1. InGa$_4$BAs$_6$ (Pm): r2SCAN (remark: doubtful: the gap is so narrow that the bands may be inverted) hole mass (harmonic mean over directions) 0.093 m_e
2. FeRuCoNi (Fmmm): LDA calculated band gap 0.00 eV
3. Nb$_3$Si$_2$ (P4/mbm), (100) surface, 16.8 Å film: r2SCAN density of states within about 0.2 eV of the Fermi level 0.595 states/eV per atom
4. zirconium disulfide (R$\bar{3}$m): HSE06+D3 mean electron effective mass 0.51 electron masses
5. RuRhZnSn (F$\bar{4}$3m), (110) surface, 8.7 Å film: HISS+SOC (remark: doubtful: it includes the strain energy of another functional's geometry) surface energy 1.91 J/m²
6. La$_4$PdAg$_3$ (P4/mmm), (110) surface, 13.2 Å film: AM05 (remark: doubtful: it includes the strain energy of another functional's geometry) surface energy 0.92 J/m²
7. BaIr$_2$Sn$_2$ (Fddd), (010) surface, 11.5 Å film: MS0 (remark: doubtful: it includes the strain energy of another functional's geometry) surface energy 1.11 J/m²
8. MgCd$_5$S$_6$ (P3m1), Se$_{\mathrm{S}}$ (site 2 of 6), 1 in 18: PET-OMat-S (machine-learned potential) substitution energy 0.10 eV
9. Hf$_2$ZrO (C2): MACE-MPA-0 (machine-learned potential) transverse speed of sound in a polycrystal 2.485 km/s, elastic Debye temperature 319.2 K
10. Cu2HgSnS4 (Pmn21), (110) surface, 10.1 Å film: N12 ionization potential 4.82 eV
11. Ti2WSi2 (P4/mbm), neutral Si vacancy, 30-atom cell: r2SCAN density of states within about 0.4 eV of the Fermi level 0.454 states/eV per atom
12. barium titanate (C2/m), (001) surface, 6.0 Å film: GAM (remark: doubtful: it includes the strain energy of another functional's geometry) surface energy 0.72 J/m²